Simulation summary

[DFT-PBEsol] cubic Rb2CdZnF6 [Fm-3m, no. 225], In(Cd) center, substituted fraction x = 1/4 (remark: doubtful): total spin moment m_s of the cell = 0.407 μ_B, maximum atom-resolved spin moment = 0.095 μ_B
[r2SCAN+rVV10] rhombohedral Cs3SbTe3 [R3m, no. 160], Zn(Sb) center, substituted fraction x = 1/4: total spin moment m_s of the cell = 1 μ_B, maximum atom-resolved spin moment = 0.109 μ_B
[DFT-PBEsol] cubic MgInCl3 [Pm-3m, no. 221], Mg(In)⁰ center, supercell of 40 atoms (remark: doubtful: the cell's symmetry or starting geometry may have kept it from a lower structure): total spin moment m_s of the cell = 1 μ_B, maximum atom-resolved spin moment = 0.649 μ_B
[DFT-r2SCAN] rhombohedral Rb2CdSe2O6 [R-3m, no. 166], P(O) center, substituted fraction x = 1/24: total spin moment m_s of the cell = 1 μ_B, maximum atom-resolved spin moment = 0.435 μ_B
[B3LYP] rocksalt InN, Co(i)⁰ center, supercell of 32 atoms (remark: doubtful: the moment doesn't fit the electron count, so bands are partly filled on this k-mesh): total spin moment m_s of the cell = 1.25 μ_B, maximum atom-resolved spin moment = 1.274 μ_B
[DFT-PBEsol] rhombohedral YRhF6 [R-3, no. 148], V(Rh)⁰ center, supercell of 32 atoms: total spin moment m_s of the cell = 3 μ_B, maximum atom-resolved spin moment = 0.507 μ_B
[BEEF-vdW] monoclinic Cd3Zn3S2Se4 [Cm, no. 8], As(S) center (site 2 of 2), substituted fraction x = 1/6 (remark: doubtful): total spin moment m_s of the cell = 0.471 μ_B, maximum atom-resolved spin moment = 0.098 μ_B
[TM] cubic Co3Si [Pm-3m, no. 221], V(Si)⁰ center, supercell of 32 atoms (remark: doubtful): total spin moment m_s of the cell = 29.55 μ_B
[PBEsol+U] orthorhombic BaUO4 [Pbcm, no. 57], V(O)⁰ center (site 2 of 3), supercell of 24 atoms: total spin moment m_s of the cell = 2 μ_B, maximum atom-resolved spin moment = 0.775 μ_B
[DFT-r2SCAN] monoclinic Cr2TiO4 [C2/c, no. 15], Ti(Cr)⁰ center, supercell of 28 atoms: total spin moment m_s of the cell = 2 μ_B, maximum atom-resolved spin moment = 3.096 μ_B
[r2SCAN+rVV10] cubic ZrV2O7 [Pa-3, no. 205], La(Zr) center, substituted fraction x = 1/4: total spin moment m_s of the cell = 1 μ_B, maximum atom-resolved spin moment = 0.054 μ_B
[DFT-r2SCAN] Be2SSe [P-4m2], As substituting for S, 6.25% As: total spin moment m_s of the cell = 1 μ_B, maximum atom-resolved spin moment = 0.271 μ_B
[GAM] hexagonal ScGaAlN3 [P63mc, no. 186], O(N) center (next to 3 Al and 1 Sc), substituted fraction x = 1/18 (remark: doubtful: the moment doesn't fit the electron count, so bands are partly filled on this k-mesh): total spin moment m_s of the cell = 0.852 μ_B, maximum atom-resolved spin moment = 0.173 μ_B
[rVV10] monoclinic Ge2S3Se [Cm, no. 8], P(S) center (site 2 of 3), with 5.56% phosphorus (remark: doubtful: the cell isn't fully relaxed): total spin moment m_s of the cell = 1 μ_B, maximum atom-resolved spin moment = 0.416 μ_B
[revTPSS] monoclinic Li2BaSiSSe3 [Cm, no. 8], Sb(Se) center (site 1 of 2), substituted fraction x = 1/12: total spin moment m_s of the cell = 1 μ_B, maximum atom-resolved spin moment = 0.266 μ_B
[mBEEF] cubic KAt [Fm-3m, no. 225], V(K)⁰ center, supercell of 32 atoms: total spin moment m_s of the cell = 1.003 μ_B, maximum atom-resolved spin moment = 0.103 μ_B
[DFT-PBEsol] M-type LuTaO4 [C2/c], Te substituting for Lu, 1 in 4: total spin moment m_s of the cell = 1 μ_B, maximum atom-resolved spin moment = 0.112 μ_B
[r2SCAN+D4] cubic Cs4Cl3Br [Pm-3m, no. 221], Se(Br) center, substituted fraction x = 1/4: total spin moment m_s of the cell = 1 μ_B, maximum atom-resolved spin moment = 0.835 μ_B
[SOGGA] trigonal Sr3Al2MoO9 [P-3m1, no. 164], N(O) center (next to 1 Al and 1 Mo), with 11.1% nitrogen (remark: doubtful: the moment doesn't fit the electron count, so bands are partly filled on this k-mesh): total spin moment m_s of the cell = 0.565 μ_B, maximum atom-resolved spin moment = 0.094 μ_B
[DFT-r2SCAN] rhombohedral BaFe2B2O7 [R32, no. 155], N(O) center (2-fold site), substituted fraction x = 1/28 (remark: not the ground state; doubtful): total spin moment m_s of the cell = 39 μ_B
[DFT-PBEsol] cubic Ba2OsInO6 [Fm-3m, no. 225], K(Ba) center, substituted fraction x = 1/6 (remark: not the ground state): total spin moment m_s of the cell = 8 μ_B, maximum atom-resolved spin moment = 1.347 μ_B
[DFT-r2SCAN] La2BiO2 [I4/mmm], Fe substituting for Bi, 20% Fe: total spin moment m_s of the cell = 2.268 μ_B, maximum atom-resolved spin moment = 3.317 μ_B
[DFT-PBEsol] rhombohedral PtNi3O6 [R3, no. 146], Pt(Ni)⁰ center (site 3 of 3), supercell of 40 atoms: total spin moment m_s of the cell = 0.000 μ_B, maximum atom-resolved spin moment = 1.301 μ_B
[DFT-PBEsol] α-WO3 [P4/ncc, no. 130], Pd(W) center, substituted fraction x = 1/8 (remark: doubtful: the cell isn't fully relaxed): total spin moment m_s of the cell = 2 μ_B, maximum atom-resolved spin moment = 0.636 μ_B